Si: silicon with 1 Cu and 2 H added, and 1 Si removed, in charge state −1, structure 2b6152 was studied in r2SCAN meta-GGA, where its energy difference ΔE with respect to the starting configuration equals -2.12 eV.